Within r2SCAN+rVV10, Te3Se [P3_121] is found to have a polar optical phonon (POP) emission time τ_em for hot electrons of 146.4 fs, a rate of energy dissipation of a hot electron by POP scattering of 0.038 eV/ps, a m_e* (hot electrons) of 0.143 m₀ and a Pekar factor 1/ε_∞ − 1/ε_0 for hot-carrier cooling of 0.0108.